crystal, symmetry, system, functional, remark, result
Ge5SnSe4Te2, Pmm2, -, r2SCAN, doubtful, average nearest-neighbour interatomic distance 2.853 Å
Cd₃Hg₂Se₄Te, No. 44, "+2% biaxial strain in (100), no Poisson relaxation", r2SCAN, -, average nearest-neighbour interatomic distance 2.725 Å; shortest center-to-vertex distance in the Cd coordination polyhedron 2.701 Å; maximum distance from Cd to its first-shell neighbors 2.843 Å
AlAs₂Ga₇Sb₆, No. 6, "+2.4% biaxial strain in (001), no Poisson relaxation", r2SCAN, -, average nearest-neighbour interatomic distance 2.606 Å; shortest center-to-vertex distance in the Sb coordination polyhedron 2.648 Å; maximum distance from Sb to its first-shell neighbors 2.727 Å
Co₂Pb₃Y₃, No. 12, lattice parameters set to Y₃Co₂Sn₃ values, r2SCAN, -, average nearest-neighbour interatomic distance 2.748 Å; d_avg (Pb site to first-shell neighbours) 3.140 Å